First-principles data

We ran LAK on r2SCAN geometries on Si3Ge (P-4m2) with As on 2.08% of the Ge sites (2.5×10²⁰ cm⁻³) (ordered alloy, periodic array of neutral dopants, at the undoped r2SCAN lattice, no spin-orbit coupling) (remark: the same calculation in HSE06 missed its lab check; the sampled k-points may miss some valleys) and found that its optical mass m_opt with the donors replaced by host atoms and jellium at the same free-electron count is 0.450 m0 and its unscreened plasma frequency of the undoped host with the same number of electrons in a jellium background is 0.877 eV.

We ran r2SCAN + T-matrix and Boltzmann transport on a substitutional lanthanum impurity at the indium site (La_{In}) in bixbyite indium sesquioxide (In position of site symmetry C2, charge state 0, defect density 1E20/cm³) (remark: this method missed its lab check) and found that its mean rate of pure mass-difference scattering of phonons by defects at 0.5 THz is 0.00070 ns⁻¹, its mean rate of pure mass-difference scattering of phonons by defects at 1 THz is 0.012 ns⁻¹, its mean rate of pure mass-difference scattering of phonons by defects at 1.5 THz is 0.066 ns⁻¹, its mean rate of pure mass-difference scattering of phonons by defects at 2 THz is 0.26 ns⁻¹, its mean rate of pure mass-difference scattering of phonons by defects at 3 THz is 2.2 ns⁻¹ and its mean rate of pure mass-difference scattering of phonons by defects at 4 THz is 4.7 ns⁻¹.

We ran ωB97M-V//ωB97X-D3(BJ) on the gas-phase dissociative ionization e⁻ + AlH(NiPr2) → AlH⁺ + NiPr2 + 2 e⁻ (remark: not checked against measurements) and found that its 0 K thermochemical limit for the reaction is 10.44 eV.

When NH₃* → NH₂* + H* on Ru(0001) precovered with 5.9 NH/nm² (surface cell area 1.02 nm²) is calculated with r2SCAN+rVV10//rev-vdW-DF2 (remark: the same calculation in rev-vdW-DF2 missed its lab check on clean surfaces' barriers; any barrier to entering the layer is left out), the transition-state level on the energy profile, with the gas-phase reactant as zero is 0.17 eV.

We ran r2SCAN ΔSCF on r2SCAN+rVV10 geometries on an O atom (bonded to O and Ga of the surface) of adsorbed atomic O on amorphous InGaZnO4 with 6.9 OH per nm² (coverage 0.86 per nm²) (remark: not checked against measurements; one small patch, and a learned potential made the glass; the surface is metastable, as it has a lower form; a bond of the surface opens) and found that its initial-state contribution to the O 1s core-level shift relative to O bonded to 2 H in gas-phase H₂O is 0.15 eV.

When gaseous PtI3 (name: platinum triiodide) is calculated with r2SCAN-D4//ωB97X-D3(BJ) (remark: not checked against measurements; includes a large, rough spin-orbit shift; probably a little low, as the bonds to iodine come out too short), the vertical detachment energy of the anion is 3.51 eV.

We ran TASK on r2SCAN+rVV10 geometries on a short-circuited metal-insulator-metal stack (metal: Al(111), insulator: wurtzite Al₀.₆₇Sc₀.₃₃N(0001)) (8 cation planes thick, ordered alloy with zigzag chains of the rarer cation, fcc Al strained to fit the film, abrupt single-domain model, with 1 N added for each outermost cation at its top interface) (remark: not checked against measurements; an electrode reconstructed; a band edge is near the Fermi level in r2SCAN+rVV10, so carriers may spill into the film) and found that its ΔΦBn (mean of top and bottom interfaces, up minus down polarization) is -1.05 eV.

We ran DFT-r2SCAN on an In atom (bonded to 4 O at 2.02 to 2.21 Å) in non-crystalline In-Ga oxide of metal composition In:Ga = 2:1 (quenched sample no. 1, free of defects) (remark: such values missed their lab check, which had only other elements; a learned potential made the glass) and found that its ¹¹⁵In nuclear quadrupole coupling constant (C_Q) is -376 MHz and its EFG asymmetry parameter η is 0.61.